Calculated properties

r²SCAN gives Au2SO4 [C222] a Fröhlich polaron coupling constant αe of conduction-band electrons of 0.87, a binding energy of the large electron polaron of 40.7 meV, a ⟨ħω_LO⟩ of 49 meV, an electronic dielectric constant used for the polaron calculation of 5.27 and an ε_static (polaron model input) of 7.1.
r²SCAN gives CaCrO4 [I41/a] a Fröhlich polaron coupling constant αe of conduction-band electrons of 4.52, a binding energy of the large electron polaron of 250.5 meV, a hole Fröhlich coupling constant α of 5.88, a ⟨ħω_LO⟩ of 52 meV, an electronic dielectric constant used for the polaron calculation of 3.88 and an ε_static (polaron model input) of 11.8.
r²SCAN+rVV10 gives NaGeClF2 [P2_1/m, No. 11] a Fröhlich polaron coupling constant αe of conduction-band electrons of 5.13, a binding energy of the large electron polaron of 190.0 meV, a hole Fröhlich coupling constant α of 5.33, a large hole polaron binding energy of 195.4 meV, a ⟨ħω_LO⟩ of 34 meV and an ε_static (polaron model input) of 8.7.
r²SCAN+rVV10 predicts that NbOCl2 [C2] has a Fröhlich polaron coupling constant αe of conduction-band electrons of 2.35, a binding energy of the large electron polaron of 117.7 meV, a hole Fröhlich coupling constant α of 9.07, a ⟨ħω_LO⟩ of 53 meV and an ε_static (polaron model input) of 12.8.
r²SCAN gives NaYCr2O8 [I-4m2] a Fröhlich polaron coupling constant αe of conduction-band electrons of 3.06, a binding energy of the large electron polaron of 171.5 meV, a hole Fröhlich coupling constant α of 6.61, a ⟨ħω_LO⟩ of 54 meV, an electronic dielectric constant used for the polaron calculation of 3.61 and an ε_static (polaron model input) of 9.1.
r²SCAN gives ZnAl2Se4 [I-4] a Fröhlich polaron coupling constant αe of conduction-band electrons of 0.53, a binding energy of the large electron polaron of 19.5 meV, a hole Fröhlich coupling constant α of 1.32, a large hole polaron binding energy of 49.4 meV, a ⟨ħω_LO⟩ of 37 meV and an electronic dielectric constant used for the polaron calculation of 5.64.
r²SCAN gives SrLiP [P6_3/mmc, No. 194] a Fröhlich polaron coupling constant αe of conduction-band electrons of 1.41, a binding energy of the large electron polaron of 47.8 meV, a hole Fröhlich coupling constant α of 1.25, a large hole polaron binding energy of 42.3 meV, a ⟨ħω_LO⟩ of 33 meV and an electronic dielectric constant used for the polaron calculation of 6.96.
r²SCAN+rVV10 gives Be2CaP2 [P-3m1, No. 164] a Fröhlich polaron coupling constant αe of conduction-band electrons of 0.65, a binding energy of the large electron polaron of 33.8 meV, a hole Fröhlich coupling constant α of 0.44, a large hole polaron binding energy of 22.6 meV, a ⟨ħω_LO⟩ of 51 meV and an ε_static (polaron model input) of 14.0.
r²SCAN predicts that BiGeAsO6 [P312, No. 149] has a Fröhlich polaron coupling constant αe of conduction-band electrons of 1.84, a binding energy of the large electron polaron of 111.2 meV, a hole Fröhlich coupling constant α of 2.16, a large hole polaron binding energy of 132.2 meV, a ⟨ħω_LO⟩ of 59 meV and an electronic dielectric constant used for the polaron calculation of 4.67.
r²SCAN+rVV10 gives BiI3 [R-3c, No. 167] a Fröhlich polaron coupling constant αe of conduction-band electrons of 2.10, a binding energy of the large electron polaron of 31.9 meV, a hole Fröhlich coupling constant α of 1.88, a large hole polaron binding energy of 28.4 meV, a ⟨ħω_LO⟩ of 15 meV and an ε_static (polaron model input) of 65.3.
r²SCAN gives AcAsO4 [I41/a] a Fröhlich polaron coupling constant αe of conduction-band electrons of 2.38, a binding energy of the large electron polaron of 119.1 meV, a hole Fröhlich coupling constant α of 9.49, an electronic dielectric constant used for the polaron calculation of 3.51, an ε_static (polaron model input) of 14.2 and a ⟨ħω_LO⟩ of 48 meV.
r²SCAN+rVV10 predicts that BaRbP [Pnma, No. 62] has a Fröhlich polaron coupling constant αe of conduction-band electrons of 1.08, a binding energy of the large electron polaron of 28.3 meV, a ⟨ħω_LO⟩ of 26 meV and an ε_static (polaron model input) of 12.5.